Computed values

* Hf2Co2Ni5 (C2/m): r2SCAN bulk modulus 197 GPa
* B2 S6 Sr3 (#15): r2SCAN+rVV10 energy of formation -1.63 eV per atom
* Al1 Co1 Dy4 (#216): r2SCAN volume 24.1 Å³ per atom
* Ca2 N2 Sr1 (#164): r2SCANh theoretical band gap 2.71 eV
* Cr1 Cs4 Se4 (#137): HSE06 theoretical band gap 1.95 eV
* F2 Hg3 S2 (#199): G₀W₀@HSE06 least direct gap by G0W0 from HSE06 4.00 eV, excess of the least direct gap over the band gap by G0W0 from HSE06 0.09 eV
* KGe3As3 (Pnma), (001) surface: r2SCAN+rVV10 ionization potential 3.19 eV
* Ag1 Cd1 Ga1 Te3 (#8): r2SCAN+rVV10 energy of formation -0.35 eV per atom